{"compound": "low-density amorphous InGaZnO₄ (5.53 g/cm³)", "system": "In atom (with a share of the trapped electrons; neighbours O at 2.18, 2.28 and 2.42 Å; nearest metal Ga at 3.05 Å; 3.42 Å from the defect) at interstitial H (charge -1; as a hydroxyl; nearest metals Zn at 2.4 Å, Zn at 2.5 Å, Zn at 2.6 Å, In at 3.3 Å and Ga at 3.4 Å)", "method": "HSE06 ΔSCF on r2SCAN geometries", "remark": "not checked against measurements; a learned potential made the glass; it may ionize in a larger cell; metals trap two of the electrons, and in HSE06 such forms are almost never as stable as charge +1; includes a lasting rearrangement of the glass; without the cell's charged background, about 0.2 eV higher per unit of positive charge", "core-level In 3d binding-energy shift (relative to its element's mean in the defect-free film) [eV]": -0.55}